{"compound": "orthorhombic Bi1 Ga2 O8 Sb1", "space_group": "#65", "method": "N12", "remark": "doubtful: it includes the strain energy of another functional's geometry", "formation energy [eV/atom]": -1.46}
{"compound": "rhombohedral Au4 In2 Sb1", "space_group": "#166", "system": "(11-20)-oriented surface, 3.6 Å thick layer", "method": "HSE06", "remark": "doubtful: it includes the strain energy of another functional's geometry", "surface energy [J m⁻²]": 0.48}
{"compound": "Ti5Si4", "space_group": "P41212", "system": "Sb substituting for Si (site 2 of 2), 1 in 16", "method": "r2SCAN", "substitution energy [eV]": 0.91}
{"compound": "rhombohedral Ir3 Pt1 Rh3", "space_group": "#148", "method": "PBEsol", "elastic constant C33 [GPa]": 628.3, "elastic constant C44 [GPa]": 172.5, "ν_VRH": 0.261, "aggregate compressional wave velocity V_P [km s⁻¹]": 5.645, "polycrystalline transverse sound velocity [km s⁻¹]": 3.212, "θ_D from elastic constants [K]": 441.7}
{"compound": "cubic Fe1 Ga1 Mn1 V1", "space_group": "#216", "system": "(110)-oriented surface, 8.0 Å thick layer", "method": "r2SCAN+rVV10", "remark": "doubtful", "net spin moment [μ_B/atom]": 1.01}
{"compound": "tetragonal Al2 B2 Ni1", "space_group": "#127", "method": "HSE12+SOC", "density of states N(E) averaged over approximately E_F ± 0.4 eV [states/eV per atom]": 0.179}
{"compound": "orthorhombic Pd1 S2 Y4", "space_group": "#63", "system": "neutral C in an interstitial position, supercell of 28 atoms", "method": "r2SCAN", "density of states N(E) averaged over approximately E_F ± 0.4 eV [states/eV per atom]": 0.568}
{"compound": "monoclinic La3 Pd4 Zn4", "space_group": "#12", "method": "OFR2", "density of states N(E) averaged over approximately E_F ± 0.4 eV [states/eV per atom]": 0.551}